First-principles data

At the r2SCAN level, Ca hopping between interstitial positions in m-O2Zr (path: the lowest for long-range travel within one plane, charge +2) (remark: a rival form or path lies close; not checked against measurements) shows an energy barrier to migration with the cell volume changed hydrostatically by -1.5% of 2.234 eV, an energy barrier to migration with the cell volume changed hydrostatically by +1.5% of 2.008 eV, an activation energy for migration under -2% biaxial strain in the (001) plane of 2.153 eV, an activation energy for migration under +2% biaxial strain in the (001) plane of 2.100 eV, a migration barrier E_m, uniaxially stressed along [100] to -1% strain of 2.156 eV and a migration barrier E_m, uniaxially stressed along [100] to +1% strain of 2.124 eV.
At the r2SCAN level, Ti hopping between interstitial positions in monoclinic HfO2 (path: the lowest for long-range travel along one line, charge +2) (remark: a change of spin could lower the barrier; a doubtful electronic state; not checked against measurements) shows an energy barrier to migration with the cell volume changed hydrostatically by -1.5% of 3.067 eV, an energy barrier to migration with the cell volume changed hydrostatically by +1.5% of 2.654 eV, an activation energy for migration under -2% biaxial strain in the (001) plane of 2.934 eV, an activation energy for migration under +2% biaxial strain in the (001) plane of 2.677 eV, a migration barrier E_m, uniaxially stressed along [100] to -1% strain of 2.961 eV and a migration barrier E_m, uniaxially stressed along [100] to +1% strain of 2.755 eV.
At the r2SCAN level, O hopping between interstitial positions in 4H-CSi (path: the lowest for long-range travel within one plane, charge -2) (remark: a rival form or path lies close; unreliable, as a carrier is only weakly bound; not checked against measurements) shows an energy barrier to migration with the cell volume changed hydrostatically by -1.5% of 3.173 eV, an energy barrier to migration with the cell volume changed hydrostatically by +1.5% of 3.093 eV, an activation energy for migration under -2% biaxial strain in the (001) plane of 3.223 eV, an activation energy for migration under +2% biaxial strain in the (001) plane of 2.953 eV, an activation energy for migration in the most favorable orientation, uniaxially stressed along [100] to -1% strain of 3.073 eV and an activation energy for migration in the most favorable orientation, uniaxially stressed along [100] to +1% strain of 3.009 eV.
At the PBEsol level, In migration by the vacancy mechanism in alpha-Ti (P63/mmc) (path: the lowest for long-range travel within one plane, on Ti's site, paired with a vacancy of Ti) (remark: a rival form or path lies close; this method missed its lab check) shows an energy barrier to migration with the cell volume changed hydrostatically by -1.5% of 0.503 eV, an energy barrier to migration with the cell volume changed hydrostatically by +1.5% of 0.548 eV, an activation energy for migration under -2% biaxial strain in the (001) plane of 0.468 eV, an activation energy for migration under +2% biaxial strain in the (001) plane of 0.538 eV, an activation energy for migration in the most favorable orientation, uniaxially stressed along [100] to -1% strain of 0.461 eV and an activation energy for migration in the most favorable orientation, uniaxially stressed along [100] to +1% strain of 0.495 eV.